First-principles data

Within TASK, an O vacancy near the interface of amorphous HfO2 on amorphous InGa3Zn2O8 (1.4 Å into the amorphous InGa3Zn2O8 from interface 1) (remark: one site in one model; one charge is only metastable; the glass itself may hold the carrier; includes a wider rearrangement of the stack; a lower structure may be missing; the same calculation in HSE06 missed its lab check) is found to have an E(+2/0) − EV, with EV of amorphous InGa3Zn2O8 of 2.77 eV.

Within TASK, W_Ga near the a-Al2O3/a-InGa3Zn2O8 interface (at a depth of 6.3 Å in amorphous InGa3Zn2O8 from interface 1) (remark: one site in one model; includes a wider rearrangement of the stack; the same calculation in HSE06 missed its lab check) is found to have an E(+3/+2) − EV, with EV of amorphous InGa3Zn2O8 of 1.38 eV.